Simulation summary

At the r2SCAN level, Au3InBi (P3m1) (+2% biaxial strain in the (0001) plane) (remark: doubtful) shows an E_strained − E_unstrained of 5.925 meV per atom.